{"formula": "CaHBr2", "sg": "C2/m", "xc": "r2SCAN+rVV10", "electron effective mass at 8° from the c axis [m_e]": 0.71, "electron effective mass along [010] [m_e]": 1.1, "electron effective mass at 8° from the normal to the bc plane [m_e]": 3.2}
{"formula": "KMo2SbO8", "sg": "P-1, no. 2", "xc": "r2SCAN", "m_e* at 6° from a [m_e]": 3.0, "electron effective mass m_e* at 8° from the (001) normal [m_e]": 6.4}